Computed values

crystal	space group	method	atomic volume [A^3/atom]
Ni2InAlO5	C2/m	r2SCAN+U	10.4